First-principles data

Task: estimate the r2SCAN+rVV10 result for AuCu6Si in P-6m2 (remark: doubtful).
Answer: density of states within about 0.2 eV of the Fermi level 0.315 states/eV per atom

Task: estimate the r2SCAN result for Be2Zn5S5Te2 in R3m.
Answer: lowest optical phonon at the zone centre (negative if imaginary) 30.50 cm⁻¹